DFT results

| formula | space group | case | method | remark | result |
|---|---|---|---|---|---|
| monoclinic Ba8CuGa2 | C2/m, monoclinic | potassium at the barium position (next to 1 Cu and 3 Ga), x_K = 12.5% | r2SCAN+D4 | - | density of states within about 0.4 eV of the Fermi energy 0.976 states/eV per atom |
| orthorhombic Ti3NbGe8 | C222, orthorhombic | - | BEEF-vdW | - | density of states within about 0.4 eV of the Fermi energy 0.341 states/eV per atom |
| Hf3Zr3AuSb2 | P31m | Bi substituting for Sb, 1 in 6 | MS0 | - | density of states within about 0.4 eV of the Fermi energy 0.624 states/eV per atom |
| Ti5In2 | C2/m | neutral Ti vacancy (site 2 of 3), 28-atom cell | HSE06 | - | density of states within about 0.4 eV of the Fermi energy 0.719 states/eV per atom |
| MnIr3 | P63/mmc | - | HSEsol | not the ground state | density of states within about 0.4 eV of the Fermi energy 0.639 states/eV per atom; DOS spin polarization near EF 36.54 %; maximum site-projected spin moment 3.924 Bohr magnetons |
| tetragonal Ir3CuAl4 | P4/mmm, tetragonal | neutral nitrogen in an interstitial position, supercell size: 32 atoms | r2SCAN+D3(BJ)-ATM | doubtful: the average over energy may be far from the value at the Fermi level itself, and can even change the other way | density of states within about 0.4 eV of the Fermi energy 0.190 states/eV per atom |
| tetragonal Ag5Al4 | I4/mmm, tetragonal | neutral silver vacancy (next to 6 Ag and 6 Al), supercell size: 27 atoms | SG4 | - | density of states within about 0.4 eV of the Fermi energy 0.352 states/eV per atom |
| tetragonal Ti2TaSb | P42/mmc, tetragonal | - | rMS-RPBEl | - | density of states within about 0.4 eV of the Fermi energy 1.245 states/eV per atom |
| trigonal Ti6CN5 | P-3m1, trigonal | phosphorus at the nitrogen position (site 3 of 3), substituted fraction x = 1/20 | HISS | - | density of states within about 0.4 eV of the Fermi energy 0.273 states/eV per atom |
| tetragonal La2Ir4InGa3 | P-4m2, tetragonal | ruthenium at the iridium position (site 1 of 3), x_Ru = 5% | HSE06 | - | density of states within about 0.4 eV of the Fermi energy 0.348 states/eV per atom |
| tetragonal Ti4IrCo | P4/mmm, tetragonal | - | r²SCAN | - | density of states within about 0.4 eV of the Fermi energy 0.692 states/eV per atom; DOS spin polarization near EF 4.21 %; maximum site-projected spin moment 1.232 Bohr magnetons |
| tetragonal IrNi2Ge | P4/mmm, tetragonal | neutral germanium vacancy, supercell size: 32 atoms | r²SCAN | doubtful: the cells may be in different spin or electronic states, so their differences needn't come from the stated change | density of states within about 0.4 eV of the Fermi energy 0.794 states/eV per atom; cell spin magnetic moment 7.462 Bohr magnetons |